Computed values

At the rev-vdW-DF2 level, HCOO coadsorbed with acac on Ru(10-15) (acac preadsorbed at 1.8 nm⁻²) (1.69 nm² cell, acac: acetylacetonate) shows a shortest O–Ru bond length between adsorbate and surface of 2.08 Å, an adsorbate O–C bond length of 1.27 Å and an adsorbate C–H bond length of 1.11 Å.